At the RPBE on rescaled r²SCAN geometries level, an extra O atom in amorphous W2C (in one cell, at the highest saddle of the easiest endless path, with nearby atoms W 1.95, W 1.99, W 2.07, W 2.38, W 2.47 Å away, without zero-point energy) (remark: not checked against measurements; for H in metallic glasses such barriers are mostly above the measured ones; a learned potential made the glass) shows a diffusion barrier of 2.66 eV.

At the PBEsol on HSE06 geometries level, an N dangling bond (backed by two Si) with added F (charge 0; 2.1 Å into the amorphous SiO2 from the interface; nearest its centre are F at 0.7 Å, N at 0.7 Å and Si at 2.1 Å) in a stack of N-incorporated SiO<sub>2</sub> on Si(001) (remark: atoms' shifts narrowly missed their lab check; one small model of the interface) shows an initial-state O 1s core-electron binding energy shift (ΔCEBE) induced by the defect on one atom lying 3.0 Å from its centre, the higher in value of 2 classes at that radius of 0.12 eV, an initial-state O 1s XPS shift produced by the defect at a single atomic site 3.1 Å from its center of -0.21 eV, an initial-state contribution to the defect-induced O 1s binding-energy shift ΔE<sub>B</sub> of an individual atom 3.2 Å from the defect center (algebraically lower of 2 distinct shifts at that distance) of 0.11 eV, an initial-state O 1s core-electron binding energy shift (ΔCEBE) induced by the defect on one atom lying 3.2 Å from its centre, the higher in value of 2 classes at that radius of 0.19 eV, an initial-state contribution to the defect-induced O 1s binding-energy shift ΔE<sub>B</sub> of an individual atom 3.3 Å from the defect center (algebraically lower of 2 distinct shifts at that distance) of -0.11 eV and an initial-state O 1s core-electron binding energy shift (ΔCEBE) induced by the defect on one atom lying 3.3 Å from its centre, the higher in value of 2 classes at that radius of 0.03 eV.

At the harmonic transition-state theory on rev-vdW-DF2 level, the dissociation of adsorbed (CH₃)₂NNH₂ into adsorbed N(CH₃)₂ and adsorbed NH₂ on Ru(0001) bearing 1.9 1,3-cyclohexadiene molecules per nm² (1.59 nm² cell, chd: 1,3-cyclohexadiene) (remark: this method missed its lab check on clean surfaces' barriers; may be too fast, as any rise to the separated fragments isn't counted) shows a log10 of the forward rate constant in s⁻¹ at 200 °C of 10.9, a log10 of the forward rate constant in s⁻¹ at 300 °C of 11.3 and a log10 of the forward rate constant in s⁻¹ at 400 °C of 11.6.

According to PBE0-D3(BJ) on r²SCAN+rVV10 geometries, one CO molecule in TiSi<sub>2</sub>O<sub>6</sub> in the amorphous state (at one cell's bottleneck, in a ring of 3 Ti, 4 Si and 7 O atoms, centred 2.13 Å from the nearest atom of the undisturbed glass, closest contact C to O 2.46 Å) (remark: not checked against measurements; a learned potential made the glass; counted from a lower form of the glass) has an activation energy for diffusion, from the most stable site to the top of the easiest path through the glass of 1.46 eV.

At the r²SCAN on PBEsol geometries level, Si lattice sites left vacant at random in orthorhombic Co<sub>2</sub>Si (Pnma) (defect concentration 36% on the Si sublattice, 12.0 per 100 sites overall, FM starting configuration) (remark: any ferromagnetism of this host is weak, and may not be real; the lattice partly rebuilt itself on relaxing; a cell changed shape, which a film might not allow; not fully relaxed; this functional tends to overestimate metals' moments) shows a density of states at the Fermi level of 0.71 states/(eV atom).

At the transition-state theory on HSE06-D3(BJ)//r²SCAN+rVV10 level, the reaction OH* + NH3 → NH2* + H2O (surface group's replacement) on amorphous InGaZnO4 with 6.9 OH per nm² (1.16 nm² cell) (remark: not checked against measurements; a higher saddle may lie on the way; one patch of a glass that a learned potential made; the barrier may be largely the molecule's release from another site; the products lie above the transition state) shows a log10 of the barrier-crossing rate in s⁻¹ per vacant site from the gas phase at 200 °C and 1 Torr of 1.7, a log10 of the barrier-crossing rate in s⁻¹ per vacant site from the gas phase at 300 °C and 1 Torr of 1.6, a log10 of the barrier-crossing rate in s⁻¹ per vacant site from the gas phase at 400 °C and 1 Torr of 1.6, a base-10 logarithm of the forward reaction rate constant (s⁻¹) from the adsorbed complex at 100 °C of 1.0, a base-10 logarithm of the forward reaction rate constant (s⁻¹) from the adsorbed complex at 200 °C of 3.4 and a base-10 logarithm of the forward reaction rate constant (s⁻¹) from the adsorbed complex at 300 °C of 4.9.

According to r²SCAN+rVV10 on r²SCAN geometries, a single added Mg atom in borophosphosilicate glass of composition B:P:Si = 3:2:14 (net charge +1, Fermi energy at midgap, cell average over ground-state sites) (remark: not checked against measurements; the glass is a bond-switching model; charge or spin leaves the guest in some cells; an electronic state is unsure) has a solution energy with respect to elemental bulk Mg of -0.60 eV and a solution energy relative to a free Mg atom of -2.41 eV.

At the r²SCAN level, an extra Y atom in amorphous Pd80Si20 (relaxed from the largest voids, mean over sites) (remark: a learned potential made the glass) shows a Bader charge of Y at the saddle point of the lowest-barrier hop of 1.76 e, an Y Bader volume in the transition state for the lowest-barrier migration hop of 13.7 Å3, a magnetic moment of Y at the saddle point of the jump with the lowest migration barrier of 0 μ_B and a distance from Y to its nearest atom at the easiest hop's saddle of 2.73 Å.

At the PBEsol ΔSCF on r²SCAN+rVV10 geometries level, a Cl atom (in Cl3Mo; bonded to Mo, and to 2 Cu of the surface) of the adsorbed product of the step MoCl4* → MoCl3* + Cl* (earlier: MoCl5 dissociates at its bond to Cl) on bare (111)-oriented copper surface (adsorbed at an areal density of 1.14/nm²) (remark: its lab check passed, but had no case like this; the product may have lower forms) shows an E<sub>B</sub>(Cl 2p3/2) (E<sub>F</sub> = 0, calibrated to one experimental line) of 198.61 eV.

According to r²SCAN-D4/SMD//B3LYP-D4 with no outer waters, the aqueous equilibrium [Si(C2O4)2(OH)2]²⁻ + C2H2O4 ⇌ [Si(C2O4)3]²⁻ + 2 H2O (ligand, in any protonation state: oxalate) (remark: not checked against measurements, and ωB97M-V/SMD's mean absolute error on binding constants is 9.3 log units) has a log K value for the reaction at 25 °C of 9.5.

At the optB88-vdW on rev-vdW-DF2 geometries level, an ordered monolayer of the amine C8H19N (R-NH2 → RNH2*, R = octyl) on pristine (010) surface of β-Ga<sub>2</sub>O<sub>3</sub> (areal density 2.91 nm⁻², 2-molecule supercell) (remark: not checked against measurements; the uncoated surface has a lower, rebuilt form; includes a rearrangement of the surface) shows a per-molecule reaction energy ΔE<sub>r</sub> (from the uncoated surface and gaseous reactant, ΔE<sub>r</sub> < 0 favorable) of -2.60 eV.

At the r²SCAN on HSE06 geometries level, a N–F defect pair (N<sub>O</sub>–F<sub>O</sub>) in theta-Al<sub>2</sub>O<sub>3</sub> (+1 charge state, spin-1/2, at O sites with 3 and 3 Al neighbors at average distances of 1.83 and 1.79 Å respectively, near-C1 symmetry) shows a total spin-up minus spin-down population of the Al atoms of 0.00 electrons, a total spin-up minus spin-down population of the F atoms of 0.00 electrons, a total spin-up minus spin-down population of the N atoms of 0.84 electrons and a total spin-up minus spin-down population of the O atoms of 0.16 electrons.

According to ωB97X-D3(BJ), the entrance-channel complex of the gas-phase Ti(NH<sub>2</sub>)<sub>2</sub>I<sub>2</sub> + NH<sub>3</sub> → Ti(NH<sub>2</sub>)<sub>3</sub>I + HI protolysis (spin multiplicity 1) has a r(Ti–I) of the scissile bond of 2.63 Å, a MBO(Ti–I) for the bond broken during the reaction of 0.98, a r(H–N) of the scissile bond of 1.02 Å, a MBO(H–N) for the bond broken during the reaction of 0.96, a Ti-N internuclear distance for the bond formed in going from reactants to products of 2.31 Å and a Mayer bond order of the Ti–N bond formed in the reaction of 0.35.

According to rev-vdW-DF2, Ni(acac)2 adsorbed on Al-terminated NiAl(100) (acac: acetylacetonate) has a longest nickel-carbon bond length in the adsorbate of 2.11 Å and a Ni–O bond distance in the adsorbate of 2.07 Å.

According to LAK on r²SCAN geometries, an O atom (bonded to 3 In and 1 Zn at 2.05 to 2.40 Å) in amorphous In-Ga-Zn oxide (In:Ga:Zn = 5:1:3) (defect-free, quenched sample 5) (remark: such values missed their lab check; a learned potential made the glass; the sign means little, as η is near 1) has a ¹⁷O quadrupolar coupling constant C_Q of 1.59 MHz.

According to r²SCAN+rVV10, HCl-covered 4H-SiC(11-20) (14.9 HCl per nm², starting from the bare surface) (A = 1.07 nm² per surface cell) (remark: a rebuilt layer, which a real surface needn't reach; from a provisional projection) has an ICOHP before modification, averaged over the intact back bonds between C and lifted surface Si bound to 2 added Cl of -8.88 eV and an average ICOHP of the intact Si–C back bonds after modification for a lifted surface Si atom bonded to 2 added Cl of -6.86 eV.